Calculated properties

Formula & Symmetry & Case & Functional & Remark & Result \\
\hline
trigonal Ru$_{5}$Rh$_{3}$Co$_{4}$ & P3m1 & - & r2SCAN & - & lattice constant a 2.667 Å; lattice constant c 24.97 Å \\
monoclinic Tl$_{5}$F$_{3}$Br$_{2}$ & C2/m & - & PBEsol & - & lattice constant a 14.82 Å; lattice constant b 4.281 Å; lattice constant c 9.860 Å; β of the conventional cell 116.8 ° \\
tetragonal MoOBr$_{4}$ & I4 & - & r2SCAN+rVV10 & - & lattice constant a 8.884 Å; lattice constant c 3.932 Å \\
trigonal CoSi$_{4}$ & P3$_{1}$21 & - & r2SCAN & - & lattice constant a 5.713 Å; lattice constant c 7.242 Å \\
Cu$_{2}$Sb$_{2}$S$_{5}$ & - & point defect Ti$_{Sb}$ in a sheet, 1 in 8 & r2SCAN & doubtful: the cells may differ in a second way, such as a distortion that only some of them made, so their differences needn't come from the stated change & lattice constant a 3.750 Å; lattice constant b 6.200 Å; height between the outermost atoms 6.223 Å; change in area per atom -0.844 % \\
tetragonal Co$_{2}$NiAl & I-4m2 & - & PBEsol & - & lattice constant a 3.625 Å; lattice constant c 6.648 Å; density 7.737 g/cm³; mean distance to the nearest neighbour 2.459 Å; shortest distance between two atoms 2.459 Å \\
rhombohedral CsICl$_{6}$ & R-3m & point defect S$_{Cl}$, 1 in 24 & r2SCAN & - & lattice constant a 10.06 Å; lattice constant c 9.029 Å; mean distance from the doped site to its nearest neighbour 2.489 Å; change in volume per atom -0.114 % \\
Sr2HfTiO6 & C2/m & Zr substituting for Ti, 1 in 4 & HSE06 & - & lattice constant a 9.823 Å; lattice constant b 5.689 Å; lattice constant c 5.708 Å; mean distance from the doped site to its 6 nearest neighbours 2.060 Å; change in volume per atom 2.039 % \\